First-principles data

Task: estimate the r²SCAN+rVV10 result for t-HfO₂ (space group P42/nmc) co-doped with 6.25% La and 6.25% Y on cation sites plus 3.12% compensating V_O per O site (stress-free, one quasi-random Hf28La2Y2O62 cell) (remark: the tetragonal cell is distorted, and is tetragonal only on average).
Answer: mean BEC of La 4.23 e, mean BEC of Hf 5.20 e, mean BEC of Y 3.96 e and mean BEC of O -2.61 e

Q: What does r²SCAN+rVV10 give for La-substituted m-phase Hf₀.₅Zr₀.₅O₂ (P21/c) with a La cation fraction of 6.25% and a compensating O-vacancy fraction of 1.56% (clamped to the polar phase's (001) plane at +2% biaxial strain, in its own lowest orientation, one quasi-random Hf15Zr15La2O63 cell)?
A: The mean BEC of La is 4.32 e, the mean BEC of Hf is 5.16 e, the mean BEC of Zr is 5.23 e and the mean BEC of O is -2.61 e.

Q: What does r²SCAN+rVV10 give for polar orthorhombic (Pca21) HfO₂ with La on 6.25% of the cation sites and compensating vacancies on 1.56% of the O sites ((111) film at -3% biaxial strain, one quasi-random Hf30La2O63 cell)?
A: The mean BEC of La is 4.32 e, the mean BEC of Hf is 5.18 e and the mean BEC of O is -2.60 e.

Q: What does r²SCAN+rVV10 give for monoclinic (P21/c) Hf₀.₅Zr₀.₅O₂ with La on 3.12% and Sc on 3.12% of cation sites and compensating vacancies on 1.56% of O sites (stress-free, one quasi-random Hf15Zr15LaScO63 cell)?
A: The mean BEC of La is 4.32 e, the mean BEC of Hf is 5.17 e, the mean BEC of Zr is 5.22 e, the mean BEC of Sc is 4.00 e and the mean BEC of O is -2.61 e.

Q: What does r²SCAN+rVV10 give for La-substituted m-phase ZrO₂ (P21/c) with a La cation fraction of 6.25% and a compensating O-vacancy fraction of 1.56% (clamped to the polar phase's (001) plane at -2% biaxial strain, in its own lowest orientation, one quasi-random Zr30La2O63 cell)?
A: The mean BEC of La is 4.36 e, the mean BEC of Zr is 5.29 e and the mean BEC of O is -2.66 e.

Task: estimate the r²SCAN+rVV10 result for O-deficient La-doped monoclinic Hf₀.₅Zr₀.₅O₂ (P21/c), 6.25% of cations replaced by La, 1.56% of O sites vacant to balance the dopant and 1.56% more vacant and uncompensated (stress-free, one quasi-random Hf15Zr15La2O62 cell) (remark: the gap is narrow, which makes responses unsure).
Answer: mean BEC of La 4.00 e, mean BEC of Hf 5.18 e, mean BEC of Zr 5.17 e and mean BEC of O -2.63 e

Task: estimate the r²SCAN+rVV10 result for P42/nmc-phase HfO₂ whose cation sites are 3.12% La and whose anion sites are 1.56% F (stress-free, one quasi-random Hf31LaO63F cell) (remark: the tetragonal cell is distorted, and is tetragonal only on average).
Answer: mean BEC of La 4.20 e, mean BEC of Hf 5.23 e, mean BEC of O -2.62 e and mean BEC of F -1.56 e

Task: estimate the r²SCAN+rVV10 result for polar orthorhombic (Pca21) HfO2 with La on 6.25% of the cation sites and Ta on 6.25% of the cation sites (stress-free, one quasi-random Hf28La2Ta2O64 cell).
Answer: mean BEC of La 4.33 e, mean BEC of Hf 5.22 e, mean BEC of Ta 6.19 e and mean BEC of O -2.61 e